Calculated properties

An F atom (bonded to Zr; one of 4 alike) of intact adsorbed ZrF4 on hydroxylated α-cristobalite SiO2(101) (single silanols, 4.9 OH/nm²) (coverage 0.61 per nm²) was studied in HSE06 ΔSCF on r2SCAN+rVV10 geometries (remark: its lab check passed, but had no case like this), where its core-level F 1s binding energy (from the vacuum level of the adsorbate-free surface, calibrated to one measured line) equals 690.89 eV.
A Zn atom (bonded to 4 O; 3.47 Å from the defect) at an O vacancy holding one H (charge -1; as H on metal; the missing O was bonded to 2 Ga and 2 Zn; nearest metals Ga at 1.8 Å, Zn at 2.5 Å, Ga at 2.9 Å, In at 3.3 Å and Zn at 3.5 Å) in amorphous InGaZnO4 of low density (5.24 g/cm³) was studied in r2SCAN (remark: not checked against measurements; a learned potential made the glass; it may ionize in a larger cell; metals trap two of the electrons, and in HSE06 such forms are almost never as stable as charge +1; includes a lasting rearrangement of the glass; without the cell's charged background, about 0.2 eV higher per unit of positive charge; with the core hole its sign may differ), where its initial-state Zn 1s binding-energy shift (relative to its element's mean in the defect-free film) equals 0.04 eV and its initial-state Zn 1s binding-energy shift (relative to the same atom without the defect) equals 0.00 eV.